First-principles data

## TlAuI6(110) surface in #12, 12.9 Å film
r²SCAN results
VBM depth below vacuum: 6.24 eV